DFT results

Compound	System	Functional	Remark	Result
α-cristobalite SiO2(101) with 4.9 single silanols per nm²	etch step (*O)3SiF + HCl(g) + H2O(g) → (*O)2SiClF + *OH + H2O(g) (HCl breaking the Si-O back bond, with H2O as the proton's relay), 1.63 nm² cell	r2SCAN+rVV10	a lower adsorbed state, with the proton already passed, may exist	zero-point correction to the activation barrier (from the adsorbed state) 0.04 eV
iPrOH adsorbed on bare amorphous InGaZnO4	coverage 0.86 per nm², intact	ωB97M-V//r2SCAN+rVV10	not checked against measurements; one small patch, and a learned potential made the glass	adsorption energy (negative if bound) -1.79 eV